* single-crystal copper with (110) surface orientation: r²SCAN+rVV10 d-band centroid of outermost-layer Cu measured from the Fermi level -2.43 eV